Task: estimate the HSE06 on r2SCAN geometries result for an O atom (bonded to 2 Ga and 1 Zn at 1.84 to 2.06 Å) in a-GaZnO (Ga:Zn = 5:1) (undefected host, quenched structure no. 3) (remark: such values missed their lab check; a learned potential made the glass).
Answer: ¹⁷O C_Q 5.25 MHz

Q: What does HSE06 on r2SCAN geometries give for an O atom (bonded to 3 In and 1 Ga; 3.14 Å from the defect) at an O vacancy holding two H (charge +2; as one H on metal and a hydroxyl; the missing O was bonded to 2 Ga; nearest metals Ga at 1.8 Å, Ga at 2.0 Å, Ga at 2.7 Å, In at 3.3 Å and In at 3.5 Å) in a-InGaO (In:Ga = 1:2) (remark: such values missed their lab check; a learned potential made the glass)?
A: The ¹⁷O C_Q is 1.55 MHz.

Q: What does HSE06 on r2SCAN geometries give for an O atom (bonded to 2 Ga and 1 Zn; 2.92 Å from the defect) at an O vacancy (charge 0; the missing O was bonded to 1 In and 3 Ga; nearest metals Ga at 1.4 Å, In at 2.0 Å, Ga at 2.3 Å, Ga at 2.6 Å and Ga at 3.5 Å) in amorphous In-Ga-Zn-O (In:Ga:Zn = 1:2:1) (remark: such values missed their lab check; a learned potential made the glass)?
A: The ¹⁷O C_Q is 5.85 MHz.

Task: estimate the HSE06 on r2SCAN geometries result for an O atom (bonded to 2 Ga and 1 Zn; 3.33 Å from the defect) at an O vacancy (charge +2; the missing O was bonded to 3 Ga; nearest metals Ga at 2.3 Å, Ga at 2.3 Å, Ga at 2.9 Å, Zn at 3.0 Å and Ga at 3.0 Å) in amorphous In-Ga-Zn oxide (In:Ga:Zn = 1:4:1) (remark: such values missed their lab check; a learned potential made the glass; includes a lasting rearrangement of the glass).
Answer: ¹⁷O C_Q 6.86 MHz

Task: estimate the HSE06 on r2SCAN geometries result for an O atom (bonded to 1 Ga and 3 Zn at 1.88 to 2.00 Å) in amorphous In-Ga-Zn-O (In:Ga:Zn = 1:3:6) (undefected host, quenched structure no. 5) (remark: such values missed their lab check; a learned potential made the glass).
Answer: ¹⁷O C_Q -3.01 MHz

Task: estimate the HSE06 on r2SCAN geometries result for an O atom (bonded to 1 In and 2 Ga; 3.08 Å from the defect) at an O vacancy with two H 4.2 and 7.2 Å away (charge +2; as one H on metal and a hydroxyl; the missing O was bonded to 3 Ga; the metals nearest to the vacant site are Ga at 1.9 Å, Ga at 2.2 Å, Ga at 2.3 Å, Ga at 3.0 Å and Ga at 3.0 Å) in a-InGaO (In:Ga = 1:5) (remark: such values missed their lab check; a learned potential made the glass).
Answer: ¹⁷O C_Q 6.92 MHz

Task: estimate the LAK on r2SCAN geometries result for an O atom (bonded to 3 In and 1 Zn; 3.33 Å from the defect) at an O vacancy holding two H (charge 0; as two H on metals; the missing O was bonded to 3 In; nearest metals In at 1.8 Å, In at 2.2 Å, In at 2.3 Å, In at 3.1 Å and In at 3.3 Å) in a-InZnO (In:Zn = 5:1) (remark: such values missed their lab check; a learned potential made the glass; includes a lasting rearrangement of the glass).
Answer: ¹⁷O C_Q 2.10 MHz

Q: What does HSE06 on r2SCAN geometries give for an O atom (bonded to 1 In and 2 Ga; 3.98 Å from the defect) at an O vacancy (charge 0; the missing O was bonded to 2 In and 2 Ga; nearest metals Ga at 1.6 Å, In at 2.0 Å, In at 2.2 Å, Ga at 2.2 Å and Zn at 3.5 Å) in amorphous In-Ga-Zn oxide (In:Ga:Zn = 2:3:1) (remark: such values missed their lab check; a learned potential made the glass)?
A: The ¹⁷O C_Q is 4.89 MHz.

Task: estimate the r2SCAN meta-GGA result for an O atom (bonded to 4 Zn at 1.96 to 2.08 Å) (the lower in coupling of 2 such) in a-InZnO (In:Zn = 1:5) (undefected host, quenched structure no. 5) (remark: such values missed their lab check; a learned potential made the glass).
Answer: ¹⁷O C_Q -3.47 MHz and quadrupole asymmetry parameter η 0.05

Task: estimate the r2SCAN meta-GGA result for an O atom (bonded to 2 In and 2 Ga; 2.86 Å from the defect) at an O vacancy with one H 4.1 Å away (charge -1; as H on metal; the missing O was bonded to 3 In and 1 Ga; the metals nearest to the vacant site are In at 1.6 Å, In at 1.7 Å, In at 2.5 Å, In at 3.3 Å and In at 3.4 Å) in amorphous In-Ga-Zn oxide (In:Ga:Zn = 4:1:1) (remark: such values missed their lab check; a learned potential made the glass; it may ionize in a larger cell; metals trap two of the electrons, and in HSE06 such forms are almost never as stable as charge +1).
Answer: ¹⁷O C_Q 3.81 MHz and quadrupole asymmetry parameter η 0.42

Q: What does r2SCAN meta-GGA give for an O atom (bonded to 1 In, 1 Ga and 2 Zn at 1.92 to 2.15 Å) in amorphous In-Ga-Zn oxide (In:Ga:Zn = 5:1:6) (defect-free, quenched sample 6) (remark: such values missed their lab check; a learned potential made the glass)?
A: The ¹⁷O C_Q is -2.14 MHz and the quadrupole asymmetry parameter η is 0.80.

Task: estimate the HSE06 on r2SCAN geometries result for an O atom (bonded to 2 In and 2 Ga at 1.87 to 2.56 Å) in a-InGaO (In:Ga = 1:1) (undefected host, quenched structure no. 5) (remark: such values missed their lab check; a learned potential made the glass; the sign means little, as η is near 1).
Answer: ¹⁷O C_Q -3.13 MHz